Calculated properties

* ZB GaAs, substitutional tantalum on the gallium site, charge 0, spin 1, about Td symmetry, nucleus: As with 3 Ga at 2.46 Å and 1 Ta at 2.52 Å, 2.52 Å from the atom with the most spin, mean of 4 alike: DD-PBE0 on HSE06 geometries (remark: the isotropic part lacks core polarization) isotropic ⁷⁵As hyperfine coupling a -39.0 MHz, axial ⁷⁵As hyperfine coupling b (A∥ = a + 2b) -2.43 MHz